DFT results

SevenNet-0 (machine-learned potential) predicts that PbAuF5 (P-1, triclinic) (remark: doubtful: it relaxed to a cell whose proportions differ from the given one's by over 8%) has a VRH shear modulus G of 8.23 GPa, a VRH Young's modulus of 20.11 GPa, a Voigt-Reuss-Hill Poisson ratio ν_VRH of 0.222, a longitudinal wave velocity of the polycrystalline aggregate of 2.113 km/s, an isotropic aggregate V_S of 1.263 km/s and a Debye characteristic temperature from elastic data of 146.4 K.
MACE-MPA-0 (machine-learned potential) gives Mn8C (Fm-3m, cubic) a VRH shear modulus G of 72.06 GPa, a VRH Young's modulus of 190.7 GPa, a single-crystal elastic constant C11 of 246.8 GPa, a single-crystal elastic constant C12 of 146.7 GPa, a single-crystal elastic constant C44 of 91.99 GPa and a Voigt-Reuss-Hill Poisson ratio ν_VRH of 0.324.